DFT results

Cs2ThI6 (cesium thorium iodide) [Fm-3m] by PBEsol -> average high-frequency dielectric constant 3.955, static refractive index n(0) averaged over directions 1.989, Δn (ne − no) 0.000
C3Se8 [P-1] by M05 -> calculated lowest direct bandgap 2.993 eV
Ba3Mo2O9 (barium molybdenum oxide) [R-3m] by vdW-DF-cx -> Voigt–Reuss–Hill shear modulus 63.56 GPa, isotropic Young's modulus in the Voigt–Reuss–Hill (VRH) scheme 160.1 GPa, elastic stiffness constant C11 225.5 GPa, elastic stiffness constant C12 72.43 GPa, elastic stiffness constant C13 59.33 GPa
intermetallic Mn4Ni5 [I4/mmm] by MACE-MPA-0 (machine-learned potential) (remark: not the ground state) -> Voigt–Reuss–Hill shear modulus 83.77 GPa, isotropic Young's modulus in the Voigt–Reuss–Hill (VRH) scheme 198.5 GPa, elastic stiffness constant C11 234.1 GPa, elastic stiffness constant C12 17.31 GPa, elastic stiffness constant C13 71.56 GPa, elastic stiffness constant C33 157.1 GPa
C6H4FNO [P21] by rVV10 (remark: doubtful) -> electron band mass 2.49 m_e
Ca2IrGaO6 [C2/m], +0.75% biaxial strain in the (010) plane by r²SCAN -> magnetic moment per atom 0.20 Bohr magnetons per atom
Pb2CaNP [P4/mmm] by BEEF-vdW -> density of states within about 0.2 eV of the Fermi energy 0.374 states/eV per atom
C8H5NiS5 [P21] by r²SCAN+D3(BJ) (remark: without LO-TO splitting) -> highest Γ-point phonon frequency 3254 cm-1